First-principles data

[LDA] TaAuAl [P4/nmm]: electronic density of states near the Fermi level (within about 0.2 eV) = 0.505 states/eV per atom
[r2SCAN+SOC] Mg3La3Pt2Pd [P-62m]: electronic density of states near the Fermi level (within about 0.2 eV) = 0.730 states/eV per atom
[LDA] CaMg2Cu2, (010) slab, film thickness ~9 Å, plane indexed on the ordered lattice, Cd replacing the outermost Mg atoms (remark: doubtful): electronic density of states near the Fermi level (within about 0.2 eV) = 0.465 states/eV per atom
[r2SCAN] TaW3 [Immm]: electronic density of states near the Fermi level (within about 0.2 eV) = 0.349 states/eV per atom, mean Fermi speed = 7.899 10⁵ m/s
[HSE06] Ta8Rh [I4/mmm], (110) surface, 13.6 Å thick: electronic density of states near the Fermi level (within about 0.2 eV) = 0.698 states/eV per atom
[PBEsol+SOC] V7Fe6 [R-3m], (10-11) surface, 4.0 Å thick (remark: doubtful): electronic density of states near the Fermi level (within about 0.2 eV) = 1.493 states/eV per atom, largest single-site spin moment (m_max) = 2.211 μB, max. abs. orbital moment on a single atom = 0.067 μB
[HSE06] Rh2CoSe6 [C2/m], (110) surface, 10.7 Å thick: electronic density of states near the Fermi level (within about 0.2 eV) = 0.230 states/eV per atom
[SOGGA] LaPdNiGe2 [P4/nmm]: electronic density of states near the Fermi level (within about 0.2 eV) = 0.600 states/eV per atom
[r2SCAN] TiW8 [I4/mmm], (100) surface, 9.5 Å film: electronic density of states near the Fermi level (within about 0.2 eV) = 0.658 states/eV per atom
[r2SCAN] Sc2ZrGa2 [P4/mbm], (101) surface, 12.3 Å thick (remark: doubtful: the cells may differ in a second way, such as a distortion that only some of them made, so their differences needn't come from the stated change): electronic density of states near the Fermi level (within about 0.2 eV) = 0.997 states/eV per atom
[HISS+SOC] MgTaPt2 [P4/mmm]: electronic density of states near the Fermi level (within about 0.2 eV) = 0.285 states/eV per atom, mean Fermi speed = 7.721 10⁵ m/s
[PBEsol] HfAgZn, (11-20) slab, thickness of about 9 Å, with substitution of the outermost Ag by Au: electronic density of states near the Fermi level (within about 0.2 eV) = 0.951 states/eV per atom
[r2SCAN+SOC] Cu3Ge [I4/mmm]: electronic density of states near the Fermi level (within about 0.2 eV) = 0.244 states/eV per atom, mean Fermi speed = 8.929 10⁵ m/s
[HSE06] TaCoNi2 [I-4m2], (100) surface, 3.6 Å thick: electronic density of states near the Fermi level (within about 0.2 eV) = 0.543 states/eV per atom
[v2-sregTM] Co2Al3 [I4/mmm]: electronic density of states near the Fermi level (within about 0.2 eV) = 0.273 states/eV per atom, degree of spin polarisation around EF = 58.16 %, largest single-site spin moment (m_max) = 0.661 μB
[LDA] Au3Sn2 [Fdd2]: electronic density of states near the Fermi level (within about 0.2 eV) = 0.298 states/eV per atom
[BEEF-vdW] Ca3Mg2Ga4 [C2/m], (110) surface, 12.4 Å film: electronic density of states near the Fermi level (within about 0.2 eV) = 0.687 states/eV per atom
[WC] Ir2In3 [P-3m1], (0001) surface, 5.5 Å thick (remark: doubtful): electronic density of states near the Fermi level (within about 0.2 eV) = 0.749 states/eV per atom
[r2SCAN+rVV10] Ni8Sn2Sb [Immm], (001) surface, 10.9 Å thick: electronic density of states near the Fermi level (within about 0.2 eV) = 0.767 states/eV per atom
[HISS] Pt2Cu3 [P4_2/m]: electronic density of states near the Fermi level (within about 0.2 eV) = 0.303 states/eV per atom
[vdW-DF2] Sr4RhPt [C2/c], (001) surface, 5.6 Å thick: electronic density of states near the Fermi level (within about 0.2 eV) = 0.658 states/eV per atom
[r2SCAN] V3Mo3Si2 [R32], (10-10) surface, 5.8 Å thick: electronic density of states near the Fermi level (within about 0.2 eV) = 0.981 states/eV per atom
[r2SCAN] Hf2CSi [P6_3/mmc]: electronic density of states near the Fermi level (within about 0.2 eV) = 0.321 states/eV per atom
[HSE06] B19 MoRh [Pmma]: electronic density of states near the Fermi level (within about 0.2 eV) = 0.642 states/eV per atom, mean Fermi speed = 6.344 10⁵ m/s